Calculated properties

At the HSE06 on r2SCAN geometries level, a Ga atom (bonded to 5 O; 3.07 Å from the defect) at interstitial H (charge -1; as a hydroxyl; nearest metals Ga at 2.2 Å, In at 2.6 Å, Ga at 2.8 Å, Ga at 2.8 Å and Ga at 3.1 Å) in amorphous In-Ga oxide (In:Ga = 1:5) (remark: such values missed their lab check; a learned potential made the glass; metals trap two of the electrons, and in HSE06 such forms are almost never as stable as charge +1; includes a lasting rearrangement of the glass) shows a nuclear quadrupole coupling constant C_Q of ⁷¹Ga of 14.7 MHz.
According to DFT-r2SCAN, a Ga atom (bonded to 5 O; 3.84 Å from the defect) at interstitial H (charge -1; as H on metal; nearest metals Ga at 1.6 Å, Ga at 2.5 Å, Ga at 3.0 Å, Ga at 3.2 Å and Ga at 3.3 Å) in amorphous Ga$_2$O$_3$ (remark: such values missed their lab check; a learned potential made the glass; usually not the lowest form at this charge; includes a lasting rearrangement of the glass) has a nuclear quadrupole coupling constant C_Q of ⁷¹Ga of -9.4 MHz and an asymmetry parameter η of the electric field gradient tensor of 0.74.
According to DFT-r2SCAN, a Ga atom (bonded to 4 O; 3.79 Å from the defect) at interstitial H (charge -1; as H on metal; nearest metals Ga at 1.5 Å, Ga at 2.4 Å, Ga at 2.6 Å, Ga at 3.0 Å and Ga at 3.1 Å) in amorphous Ga-Zn oxide (Ga:Zn = 5:1) (remark: such values missed their lab check; a learned potential made the glass; usually not the lowest form at this charge) has a nuclear quadrupole coupling constant C_Q of ⁷¹Ga of 25.8 MHz and an asymmetry parameter η of the electric field gradient tensor of 0.13.
At the LAK on r2SCAN geometries level, a Ga atom (bonded to 4 O; 2.45 Å from the defect) at interstitial H (charge -1; as a hydroxyl; nearest metals Ga at 2.4 Å, Ga at 2.5 Å, In at 2.6 Å, Ga at 2.8 Å and In at 3.2 Å) in a-InGaZnO (In:Ga:Zn = 2:3:1) (remark: such values missed their lab check; a learned potential made the glass; the structure isn't a minimum in HSE06; metals trap two of the electrons, and in HSE06 such forms are almost never as stable as charge +1) shows a nuclear quadrupole coupling constant C_Q of ⁷¹Ga of 19.7 MHz.
At the DFT-r2SCAN level, a Ga atom (bonded to 4 O; 2.69 Å from the defect) at interstitial H (charge -1; as a hydroxyl; nearest metals Ga at 2.3 Å, Ga at 2.4 Å, Ga at 2.6 Å, Ga at 2.7 Å and Ga at 2.8 Å) in amorphous In-Ga-Zn oxide (In:Ga:Zn = 1:4:1) (remark: such values missed their lab check; a learned potential made the glass; metals trap two of the electrons, and in HSE06 such forms are almost never as stable as charge +1; includes a lasting rearrangement of the glass) shows a nuclear quadrupole coupling constant C_Q of ⁷¹Ga of 18.6 MHz and an asymmetry parameter η of the electric field gradient tensor of 0.43.
According to DFT-r2SCAN, a Ga atom (bonded to 4 O; 3.30 Å from the defect) at interstitial H (charge -1; as H on metal; nearest metals Ga at 1.6 Å, In at 1.9 Å, Ga at 2.9 Å, Ga at 3.3 Å and In at 3.6 Å) in amorphous oxide of In and Ga in the atomic ratio 1:2 (remark: such values missed their lab check; a learned potential made the glass; usually not the lowest form at this charge) has a nuclear quadrupole coupling constant C_Q of ⁷¹Ga of -22.0 MHz and an asymmetry parameter η of the electric field gradient tensor of 0.85.
According to HSE06 on r2SCAN geometries, a Ga atom (bonded to 5 O; 3.87 Å from the defect) at an O vacancy with one H 3.5 Å away (charge -1; as H on metal; the missing O was bonded to 2 Ga and 1 Zn; the metals nearest to the vacant site are Ga at 1.3 Å, Ga at 1.8 Å, Zn at 2.1 Å, Ga at 3.2 Å and Ga at 3.5 Å) in amorphous oxide of Ga and Zn in the atomic ratio 2:1 (remark: such values missed their lab check; a learned potential made the glass; metals trap two of the electrons) has a nuclear quadrupole coupling constant C_Q of ⁷¹Ga of 21.1 MHz.